Simulation summary

At the r2SCAN+rVV10 level, a freestanding ZrO₂ membrane with (112) faces and 8 cation layers, derived from the tetragonal P42/nmc polymorph (1 adsorbed HF per face per 37 Å² surface unit cell, indices based on a 3.6 × 3.6 × 5.2 Å unit cell) (remark: not checked against measurements; it may have no barrier to the lower form; only metastable) shows an average bond length d of surface F atoms with 1 cation neighbor of 1.94 Å, a mean q_Bader of surface F bound to 1 cation of -0.72 e, an average bond length of 3-fold coordinated surface O of 2.10 Å, a mean net Bader charge of surface O coordinated to 3 metal atoms of -1.31 e, an avg. M–OH bond length (surface OH, bound to 1 cation) of 1.92 Å and a mean Bader charge q_B of surface OH ligands bound to 1 metal centre of -0.59 e.